chalcopyrite ZnGeP2 [I-42d] | DFT (r2SCAN) | lattice thermal conductivity in its best direction at 300 K by the Boltzmann equation in r2SCAN: 41.57 W/(m K)